Simulation summary

Within r2SCAN, strontium replacing gallium in monoclinic gallium oxide (Ga site, CN = 6 (O), d$_{avg}$ = 2.00 Å, M = 1 μB (q = 0), 0 μB (q = -1)) (remark: the same atoms are lower as another defect; the host also self-traps holes; such energies were too low in their lab check) is found to have a vertical photoionization energy for hole emission from charge state 0 of 1.30 eV.
Titanium replacing hafnium in ordered Hf$_{0.5}$Zr$_{0.5}$O$_{2}$ in Pc (overall spin moment 1 μB when the defect charge is +1, 0 μB when it is 0) was studied in r2SCAN (remark: the same atoms are lower as another defect; one charge would lose its carrier to a band; the host also self-traps holes; such energies were too low in their lab check), where its vertical photoionization energy for hole emission from charge state +1 equals 1.04 eV.
Within HISS, a pair made of aluminum replacing hafnium and an oxygen-site vacancy in monoclinic hafnium oxide (O sublattice position coordinated by 3 Hf atoms, mean separation 2.08 Å, total spin magnetization 1 μB (charge state 0), 0 μB (charge state -1), metastable state of the -1 defect) (remark: such values missed their lab check) is found to have a Franck-Condon photoionization energy for electron release from charge -1 of 2.13 eV.
Within r2SCAN, a pair made of gallium replacing aluminum and a hydrogen interstitial in alpha-alumina (spin magnetic moments of 1 and 0 μB in charge states -2 and -3, respectively, metastable in charge state -2) (remark: it has rearranged away from the named sites; the pair isn't bound at some charges; such energies were too low in their lab check) is found to have a Franck-Condon photoionization energy for electron release from charge -3 of 2.46 eV and a vertical photoluminescence energy for hole capture at charge -3 of 4.69 eV.